DFT results

At the r2SCAN meta-GGA level, AlMg2NaS3Se (Cm) (-1% biaxial strain parallel to (010)) shows an energy relative to the unstrained cell of 0.733 meV/atom and a mean in-plane stress, positive in tension of -0.473 GPa.

At the PET-OMat-S (machine-learned potential) level, BeHg3S4 (P-43m) (under biaxial strain of +2.4% in the (001) plane, other dimensions fixed) shows an energy relative to the unstrained cell of 9.653 meV/atom and a mean in-plane stress, positive in tension of 2.674 GPa.

At the GFN1-xTB (tight binding) level, AlAs7Ga6InSb (Cm) (uniaxially strained by -0.5% along [001]) shows an energy relative to the unstrained cell of 0.149 meV/atom and a uniaxial stress, positive in tension of -0.377 GPa.

According to SevenNet-l3i5 (machine-learned potential), rosiaite (lead metaantimonate) (uniaxially strained by +1.5% along [1-100]) has an energy relative to the unstrained cell of 1.456 meV/atom and a uniaxial stress, positive in tension of 2.047 GPa.

At the DFT (PBEsol) level, orthorhombic caesium lead bromide (uniaxially strained by -2% along [001]) shows an energy relative to the unstrained cell of 0.854 meV/atom and a uniaxial stress, positive in tension of -0.368 GPa.

At the Stillinger-Weber (force field) level, Cd2ZnS2Te (P3m1) (+1.5% uniaxial strain along [1-100]) shows an energy relative to the unstrained cell of 1.599 meV/atom and a uniaxial stress, positive in tension of 1.341 GPa.

At the PBEsol+D3(BJ) level, ordered Ge0.5Si0.5O2 (I4_1md) (+1.5% biaxial strain parallel to (001)) shows an energy relative to the unstrained cell of 4.901 meV/atom and a mean in-plane stress, positive in tension of 6.304 GPa.

At the MACE-MPA-0+D3(BJ) (machine-learned potential) level, F6NO2P (C2/m) (under biaxial strain of +2% in the (001) plane, other dimensions fixed) shows an energy relative to the unstrained cell of 0.616 meV/atom and a mean in-plane stress, positive in tension of 0.353 GPa.

At the PET-OMat-S (machine-learned potential) level, Co3GeNi3Si5 (Pmm2) (-0.5% biaxial strain parallel to (001)) shows an energy relative to the unstrained cell of 0.552 meV/atom and a mean in-plane stress, positive in tension of -1.519 GPa.

According to DFT (PBEsol), Ba3GaIn2Mg3 (P-62m) (+3% biaxial strain parallel to (11-20)) (remark: doubtful) has an energy relative to the unstrained cell of 7.899 meV/atom.

At the CHGNet 0.3.0 (machine-learned potential) level, Ni7PtSn8 (P-3m1) (-1.5% uniaxial strain along [1-100]) shows an energy relative to the unstrained cell of 0.222 meV/atom and a uniaxial stress, positive in tension of -0.274 GPa.

At the PET-MAD-S 1.6+D3(BJ) (machine-learned potential) level, C4H10Cl2N10Zn (C2/c) (+1.2% biaxial strain parallel to (001)) shows an energy relative to the unstrained cell of 0.227 meV/atom and a mean in-plane stress, positive in tension of 0.291 GPa.

According to r2SCAN meta-GGA, HgLi2S2SnTe2 (C2) (applied [010]–[001] shear of +5.4%) has an energy relative to the unstrained cell of 5.173 meV/atom and a shear stress of 1.092 GPa.

According to PET-OMat-S+D3(BJ) (machine-learned potential), Ca2MnO6Sb (C2/m) (applied [001]–[010] shear of +2.4%) (remark: not the ground state) has an energy relative to the unstrained cell of 1.625 meV/atom and a shear stress of 1.782 GPa.

According to MACE-MPA-0 (machine-learned potential), CaGa4O7 (C2/c) (uniaxially strained by +2.4% along [100]) has an energy relative to the unstrained cell of 2.213 meV/atom and a uniaxial stress, positive in tension of 2.149 GPa.

At the MACE-MPA-0 (machine-learned potential) level, B5N3As2 (Cm) (-2% biaxial strain in the (001) plane) (remark: doubtful: it relaxed to a cell whose proportions differ from the given one's by over 8%) shows an energy relative to the unstrained cell of 6.798 meV/atom and a mean in-plane stress, positive in tension of -6.119 GPa.